Simulation summary

With transition-state theory on PBEsol, we obtain for an isolated Rh adatom on Rh(111) carrying one N atom per four surface atoms (remark: not checked against measurements; the search for paths was incomplete; the added element's arrangement is assumed; the prefactor is assumed, and may be tenfold off) a rate per path of hopping in the easiest direction (25 °C) of 0.15 s⁻¹, a rate per path of hopping in the easiest direction (100 °C) of 100 s⁻¹, a rate per path of hopping in the easiest direction (250 °C) of 190000 s⁻¹ and a rate per path of hopping in the easiest direction (400 °C) of 1.3e+07 s⁻¹.
Calculations on a single Y atom adsorbed on Cu(100) with transition-state theory on r2SCAN+rVV10 (remark: this method missed its lab check on barriers) yield a rate per path of hopping in the easiest direction (25 °C) of 4.4e+07 s⁻¹, a rate per path of hopping in the easiest direction (100 °C) of 3.7e+08 s⁻¹, a rate per path of hopping in the easiest direction (250 °C) of 4.3e+09 s⁻¹ and a rate per path of hopping in the easiest direction (400 °C) of 1.6e+10 s⁻¹.
Calculations on a single Ti atom adsorbed on Ir(110) with transition-state theory on PBEsol (remark: the same calculation in r2SCAN+rVV10 missed its lab check on barriers) yield a rate per path of hopping in the easiest direction (25 °C) of 330000 s⁻¹, a rate per path of hopping in the easiest direction (100 °C) of 7.8e+06 s⁻¹, a rate per path of hopping in the easiest direction (250 °C) of 2.8e+08 s⁻¹ and a rate per path of hopping in the easiest direction (400 °C) of 2.1e+09 s⁻¹.
Calculations on a single In atom adsorbed on Pt(100) with transition-state theory on RPBE with r2SCAN+rVV10's prefactor (remark: the same calculation in r2SCAN+rVV10 missed its lab check on barriers) yield a rate per path of hopping in the easiest direction (25 °C) of 30000 s⁻¹, a rate per path of hopping in the easiest direction (100 °C) of 1.3e+06 s⁻¹, a rate per path of hopping in the easiest direction (250 °C) of 9.6e+07 s⁻¹ and a rate per path of hopping in the easiest direction (400 °C) of 1.1e+09 s⁻¹.